MS-B86bl predicts that InHf₃N [Pm-3m] has a computed band gap Eg of 0.00 eV.

r2SCAN gives Ba2N2F [C2/c] (+2% biaxial strain in the (001) plane) a computed band gap Eg of 0.00 eV.

DD-RSH-CAM predicts that Y₂LuLaO₆ [Pm] (uniaxial strain ε = -1% along [100]) has a computed band gap Eg of 6.65 eV.

PBEsol predicts that Ga₃Al₂BP₆ [Pmm2] has a computed band gap Eg of 0.63 eV.